First-principles data

Compound & Space group & Case & Method & Remark & Mean electron effective mass [m_e] \\
\hline
Li2GaInO4 & C2221 & - & PBE & - & 0.38 \\
HfZrBr7Cl & P1 & - & rVV10 & doubtful & 4.72 \\
In3Ga3Se4Te2 & Cm & - & revTPSS & - & 0.09 \\
hexagonal gallium(II) sulfide & - & - & r2SCAN+D3(BJ)-ATM & - & 0.56 \\
Sn4S5Se3 & P3m1 & - & r2SCAN+rVV10 & - & 0.62 \\
4H-lead iodide & - & two-dimensional crystal, number of layers: 3 & r2SCAN+D3(BJ) & - & 0.27 \\
Pb4Sn2S4TeSe & Amm2, no. 38 & - & PBE & - & 0.56 \\
Sc2AlInO6 & R3, no. 146 & - & PBEsol & - & 0.49 \\
Cs4NaLi3Si2O8 & P1, no. 1 & - & PBEsol & - & 0.43 \\
In5P4As & I-4m2 & - & PBE & doubtful: the gap is so narrow that the bands may be inverted & 0.02 \\
SrMgHfTiO6 & Pmm2, no. 25 & - & PBEsol & - & 0.77 \\
Cu2WS2Se2 & Fmm2 & - & PBE+D3(BJ) & doubtful & 1.14 \\
CsRbPdCl6 & F-43m & - & LDA+SOC & - & 0.74 \\
BaSrO4 & Pmn2_1, no. 31 & - & PBEsol & - & 1.08 \\
SrCaScVO6 & I-4, no. 82 & - & PBEsol & - & 1.07 \\
Cd2HgZn2Te5 & Cm, no. 8 & - & PW91 & - & 0.04 \\